With r2SCAN+rVV10, we obtain for the ligand transfer F* + BCl3 → Cl* + BFCl2, which hands Cl to a top Ga atom (originally bonded to 5 F; already with 2 Cl in place of as many F) on GaF3(01-12), fivefold site (2.01 nm² surface cell) (remark: other bonds change too) a QTAIM charge of the reacting Ga atom in the transition state of 2.01 e, a QTAIM charge of the reacting F atom in the transition state of -0.82 e, a QTAIM charge of the reacting B atom in the transition state of 2.17 e and a QTAIM charge of the reacting Cl atom in the transition state of -0.63 e.
With r2SCAN+rVV10, we obtain for the etch step *GaCl2 + Cl2(g) → *GaCl2-Cl + Cl (on 1 P), where Cl is shared with Ga (Cl2 splitting its Cl-Cl bond; once the site has reacted with 2 Cl2) on bare (110)-oriented GaP substrate (1.25 nm² surface cell) (remark: the molecule first splits at other atoms; the saddle covers only a later part of the step; charges from the smooth valence density) a partial charge (Bader) on the reacting gallium at the transition state of 1.39 e and a partial charge (Bader) on the reacting phosphorus at the transition state of -0.65 e.
Calculations on the etch step CH2F2(g) → CH2F (on 1 O) + F (on 2 Ga), with the surface's O-Ga formed (CH2F2 breaking its C-F bond) on bare β-Ga2O3(010) (1.37 nm² cell) with r2SCAN+rVV10 (remark: the surface is metastable, as it has a lower form; charges from the smooth valence density) yield a partial charge (Bader) on the reacting gallium at the transition state of 1.91 e, a partial charge (Bader) on the reacting oxygen at the transition state of -1.19 e, a partial charge (Bader) on the reacting carbon at the transition state of 0.81 e and a partial charge (Bader) on the reacting fluorine at the transition state of -0.67 e.